Simulation summary

At the transition-state theory on HSE06-D3(BJ)//r²SCAN+rVV10 level, MoO2Cl2 adsorbed on a full inhibitor layer of 1,3-diisopropylimidazol-2-ylidene (bound by IiPr + H* → C9H17N2*; 0.7 per nm²) on amorphous SiO₂ with 4.1 OH/nm² (1.45 nm² cell, gas at 10 Pa) (remark: not checked against measurements; one patch of a glass that a learned potential made; the slab has a lower form; with estimated vibrations) shows a log10 of the equilibrium fractional coverage by the intact molecule, ignoring reactions (400 °C) of -1.9.
At the transition-state theory on HSE06-D3(BJ)//r²SCAN+rVV10 level, MoF6 adsorbed on a full inhibitor layer of (dimethylamino)trimethylsilane (bound by SiMe3(NMe2) + H* → SiC3H9* + C2H7N; 2.7 per nm²), less one molecule per cell, on amorphous Al2O3 with 7.2 OH per nm² (1.11 nm² cell, gas at 10 Pa) (remark: not checked against measurements; one patch of a glass that a learned potential made; the slab has a lower form; with estimated vibrations) shows a log10 of the equilibrium fractional coverage by the intact molecule, ignoring reactions (400 °C) of -7.0.
According to transition-state theory on r²SCAN+rVV10, MoO2Cl2 adsorbed on a full inhibitor layer of trichloro(propyl)silane (bound by Si(nPr)Cl3 + H* → SiC3H7Cl2* + HCl; 2.6 per nm²), less one molecule per cell, on a-Si₃N₄ slab terminated by NH₂ (4.3 nm⁻²) and NH (4.3 nm⁻²) (1.16 nm² cell, gas at 10 Pa) (remark: not checked against measurements; one patch of a glass that a learned potential made; the slab has a lower form; with estimated vibrations) has a log10 of the equilibrium fractional coverage by the intact molecule, ignoring reactions (400 °C) of -8.7.
At the transition-state theory on r²SCAN+rVV10 level, HfCl4 adsorbed on a full inhibitor layer of butanethiol (bound by BuSH + OH* → C4H9S* + H2O; 3.3 per nm²), less one molecule per cell, on amorphous HfO₂ with 6.7 OH/nm² (1.19 nm² cell, gas at 10 Pa) (remark: not checked against measurements; one patch of a glass that a learned potential made; with estimated vibrations) shows a log10 of the equilibrium fractional coverage by the intact molecule, ignoring reactions (250 °C) of 0.0.
At the transition-state theory on rev-vdW-DF2//r²SCAN+rVV10 level, H2O adsorbed on a full inhibitor layer of 3-hexyne (bound by hexyne → C6H9* + ½ H2; 3.2 per nm²) on bare Ru(0001) (1.57 nm² cell, gas at 10 Pa) (remark: r2SCAN+rVV10 missed its lab check on layers' densities and losses) shows a log10 of the equilibrium fractional coverage by the intact molecule, ignoring reactions (250 °C) of -10.6.
According to transition-state theory on optB88-vdW//r²SCAN+rVV10, bis(tert-butylimido)bis(dimethylamido)molybdenum adsorbed on a full inhibitor layer of butanal (bound by butanal → C4H7O* + ½ H2; 4.0 per nm²), less one molecule per cell, on bare W(110) (1.48 nm² cell, gas at 10 Pa) (remark: not checked against measurements; with estimated vibrations) has a log10 of the equilibrium fractional coverage by the intact molecule, ignoring reactions (250 °C) of -4.4.
According to transition-state theory on optB88-vdW//r²SCAN+rVV10, trimethylgallium adsorbed on bare TiN(100) surface (1.16 nm² cell, gas at 10 Pa) (remark: not checked against measurements) has a log10 of the equilibrium fractional coverage by the intact molecule, ignoring reactions (250 °C) of -2.7.
According to transition-state theory on rev-vdW-DF2//r²SCAN+rVV10, tricarbonyl(trimethylenemethane)ruthenium adsorbed on bare iridium(111) (1.02 nm² cell, gas at 10 Pa) (remark: this method missed its lab check on desorption; the adsorbed molecule has a nearly broken bond) has a log10 of the equilibrium fractional coverage by the intact molecule, ignoring reactions (250 °C) of 0.0.
According to transition-state theory on r²SCAN+rVV10, Mo(CO)6 adsorbed on a full inhibitor layer of pivalic acid (bound by tBuCOOH → C5H9O* + O* + ½ H2; 2.6 per nm²) on bare molybdenum(110) (1.54 nm² cell, gas at 10 Pa) (remark: not checked against measurements; with estimated vibrations) has a log10 of the equilibrium fractional coverage by the intact molecule, ignoring reactions (250 °C) of -9.0.